Simulation summary

tetragonal Ti4Nb3Al9 [P4/mmm, no. 123] by DFT (r2SCAN) → ρ_calc 4.58 g/cm³, energy relative to the most stable decomposition products 48 meV atom⁻¹, cohesion energy 4.79 eV atom⁻¹, density of states at the Fermi level 0.60 per eV per atom
rhombohedral Er2AgAl3 [R-3m, no. 166] by DFT (r2SCAN) → ρ_calc 7.35 g/cm³, energy relative to the most stable decomposition products 10 meV atom⁻¹, density of states at the Fermi level 0.54 per eV per atom
orthorhombic TiPdSi [Pnma, no. 62] by DFT (r2SCAN) → ρ_calc 6.87 g/cm³, energy relative to the most stable decomposition products -92 meV atom⁻¹, cohesion energy 5.35 eV atom⁻¹, density of states at the Fermi level 0.13 per eV per atom
hexagonal Zr3Cu4Si2 [P-62m, no. 189] by DFT (r2SCAN) → ρ_calc 7.00 g/cm³, energy relative to the most stable decomposition products -13 meV atom⁻¹, cohesion energy 5.23 eV atom⁻¹, density of states at the Fermi level 0.37 per eV per atom
Ca2GeO4 [I41/acd] by DFT (r2SCAN) → ρ_calc 4.42 g/cm³, energy relative to the most stable decomposition products 95 meV atom⁻¹, cohesion energy 5.48 eV atom⁻¹ [experiment: Ca2GeO4 (γ, olivine type, Pnma): density = 3.53 g/cm³]
rhombohedral Y3O [R-3c, no. 167] by DFT (r2SCAN) → ρ_calc 5.04 g/cm³, energy relative to the most stable decomposition products 99 meV atom⁻¹, cohesion energy 5.31 eV atom⁻¹, density of states at the Fermi level 0.81 per eV per atom
trigonal TlPt2S3 [P-3m1, no. 164] by r²SCAN+rVV10 → ρ_calc 8.96 g/cm³, energy relative to the most stable decomposition products -34 meV atom⁻¹, cohesion energy 4.47 eV atom⁻¹
cubic perovskite SrRuO3 by DFT (r2SCAN) → ρ_calc 6.43 g/cm³, energy relative to the most stable decomposition products 26 meV atom⁻¹, cohesion energy 5.35 eV atom⁻¹, density of states at the Fermi level 0.23 per eV per atom [experiment: SrRuO3 (orthorhombic perovskite, Pnma): density = 6518 kg/m³]
orthorhombic Hf44PtB90 [Cmmm, no. 65] by DFT (r2SCAN) → ρ_calc 11.23 g/cm³, energy relative to the most stable decomposition products 24 meV atom⁻¹, cohesion energy 7.27 eV atom⁻¹, density of states at the Fermi level 0.10 per eV per atom
tetragonal PrIrP [I4_1md, no. 109] by DFT (r2SCAN) → ρ_calc 9.97 g/cm³, energy relative to the most stable decomposition products 58 meV atom⁻¹, density of states at the Fermi level 0.56 per eV per atom
tetragonal BeGeSb2 [I-42d, no. 122] by r²SCAN+rVV10 → ρ_calc 5.38 g/cm³, energy relative to the most stable decomposition products 15 meV atom⁻¹, cohesion energy 3.37 eV atom⁻¹
monoclinic Tl3Mo15Se19 [P2_1/m, no. 11] by DFT (r2SCAN) → ρ_calc 6.93 g/cm³, energy relative to the most stable decomposition products 39 meV atom⁻¹, cohesion energy 4.35 eV atom⁻¹, density of states at the Fermi level 0.36 per eV per atom
Cd2ZnTe3 [Cc] by DFT (r2SCAN) → ρ_calc 5.68 g/cm³, energy relative to the most stable decomposition products 5 meV atom⁻¹, cohesion energy 2.30 eV atom⁻¹
Ba2Sr5Ca5 [C2/m] by DFT (r2SCAN) → ρ_calc 2.42 g/cm³, energy relative to the most stable decomposition products 42 meV atom⁻¹, cohesion energy 1.92 eV atom⁻¹, density of states at the Fermi level 1.40 per eV per atom
orthorhombic SnGe3O8 [Immm, no. 71] by DFT (r2SCAN) → ρ_calc 6.42 g/cm³, energy relative to the most stable decomposition products 42 meV atom⁻¹, cohesion energy 4.92 eV atom⁻¹
Zr4PdCd [P4/mmm] by DFT (PBEsol) → ρ_calc 7.85 g/cm³, energy relative to the most stable decomposition products 14 meV atom⁻¹, density of states at the Fermi level 0.82 per eV per atom